Within DFT (r2SCAN), LiBO2 [Pbcm] is found to have a formation energy per atom of -2.50 eV atom⁻¹. In experiments on LiBO2 (P21/c), the formation enthalpy is -246.7 kcal/mol (298 K).

Within r²SCAN+rVV10, 2H-niobium(IV) selenide [No. 194] is found to have a formation energy per atom of -1.01 eV atom⁻¹.

Li₂AgPO₄ [No. 31] was studied in hybrid DFT (HSE06), where its formation energy per atom equals -2.05 eV atom⁻¹.

Ag2CuO4 [P-1] was studied in r²SCAN+U, where its formation energy per atom equals -0.22 eV atom⁻¹.

Within DFT (r2SCAN), Cu3In8GaSe14 [P1] is found to have a formation energy per atom of -0.61 eV atom⁻¹.

Within DFT (r2SCAN), Sc₄Os₇Ge₆ [No. 229] is found to have a formation energy per atom of -0.48 eV atom⁻¹.

Within DFT (r2SCAN), potassium pentavanadate (K₃V₅O₁₄) [No. 157] is found to have a formation energy per atom of -2.54 eV atom⁻¹.

FeNi₂ [No. 123] was studied in DFT (r2SCAN), where its formation energy per atom equals -0.12 eV atom⁻¹.

AuGaO2 [R-3m] was studied in r²SCAN+rVV10, where its formation energy per atom equals -1.38 eV atom⁻¹.

Within hybrid DFT (HSE06), Cu₄Mg₂HfTiO₈ [No. 5] is found to have a formation energy per atom of -2.17 eV atom⁻¹.

Within DFT (r2SCAN), SbAs₃O₆ [No. 7] is found to have a formation energy per atom of -1.30 eV atom⁻¹.

Within DFT (r2SCAN), AlB2-type BaGa2 [P6/mmm] is found to have a formation energy per atom of -0.58 eV atom⁻¹.